GAM predicts that a film, in (010) orientation, of Pd$_{3}$Te$_{2}$ (roughly 11 angstroms thick) has a workfunction of 4.38 eV. HSE06 predicts that the (001) surface of Zr2CoGe (space group P21/m) (20.6 Å film) has a workfunction of 2.87 eV. WC predicts that a film, in (100) orientation, of CaPdAuGa$_{2}$ (thickness t ≈ 8 Å (ordered-cell indices)) has a workfunction of 3.88 eV. PBEsol+SOC gives a (10-10)-oriented TlCoCl$_{3}$ surface (space group P6$_{3}$/mmc) (5.9 Å thick film) a workfunction of 5.19 eV. HSE06 predicts that the (010) surface of Ca3Mg2In2 (space group Immm) (10.0 Å film) has a workfunction of 3.52 eV. r²SCAN predicts that a (100)-oriented NbW$_{4}$ surface (space group C2/m) (6.5 Å thick film) has a workfunction of 4.31 eV. LDA gives the (100) surface of CaAg2GaS4 (space group I-42m) (10.2 Å film) a workfunction of 6.28 eV. HISS+SOC predicts that a (10-10) film of MgScCu2 (about 11 Å thick (on the ordered crystal's own axes), with Pd for the outermost Cu) has a workfunction of 3.65 eV. r²SCAN predicts that a film, in (010) orientation, of IrGa$_{2}$O$_{6}$ (thickness t ≈ 10 Å (ordered-cell indices)) has a workfunction of 6.83 eV. r²SCAN predicts that a (100)-oriented Au$_{2}$AgIn surface (space group I-4m2) (8.2 Å thick film) has a workfunction of 4.45 eV. vdW-DF-cx gives a film, in (100) orientation, of SrPd$_{2}$Si$_{2}$ (~8 Å thick, outermost Pd replaced by Zn) a workfunction of 3.34 eV. r²SCAN predicts that the (100) surface of BaAgSi (space group Immm) (4.5 Å film) has a workfunction of 2.98 eV. r²SCAN predicts that a (010)-oriented Au$_{3}$In$_{2}$Sb surface (space group Cmcm) (3.7 Å thick film) has a workfunction of 4.13 eV. r²SCAN predicts that the (100) surface of PdAu4In (space group C2/m) (13.0 Å film) has a workfunction of 4.82 eV. HISS gives a (10-10) film of TaW6 (about 10 Å thick ({541} on the underlying cubic axes)) a workfunction of 4.74 eV. optB88-vdW gives a film, in (010) orientation, of HfAuN (film thickness ~10 Å, plane indexed on the ordered lattice, Cu replacing the outermost Au atoms) (remark: doubtful) a workfunction of 3.78 eV. HSE06 predicts that a 2D form of Zr$_{3}$TiTe$_{8}$ has a workfunction of 4.84 eV. HSE06 predicts that a (110)-oriented Y$_{5}$CuGa$_{4}$ surface (space group P4/mmm) (4.9 Å thick film) has a workfunction of 3.20 eV. LDA gives a (010)-oriented La$_{3}$Ni$_{2}$Si$_{3}$ surface (space group Cmcm) (10.9 Å thick film) a workfunction of 3.26 eV. optB86b-vdW predicts that a (110)-oriented Nb$_{3}$In surface (space group P4/mmm) (7.2 Å thick film) has a workfunction of 4.73 eV. HISS gives a film, in (10-10) orientation, of Y$_{3}$PdAl$_{3}$Si$_{2}$ (film thickness ~12 Å, plane indexed on the ordered lattice, Lu replacing the outermost Y atoms) a workfunction of 3.17 eV. HSEsol predicts that a (10-11)-oriented V$_{4}$Cr surface (space group R-3m) (13.8 Å thick film) has a workfunction of 3.81 eV. r²SCAN gives a (10-11)-oriented RuIr$_{4}$ surface (space group R-3m) (4.7 Å thick film) a workfunction of 5.36 eV. r²SCAN+rVV10 predicts that the (100) surface of Ta7Mo (space group I4/mmm) (11.5 Å film) has a workfunction of 4.91 eV.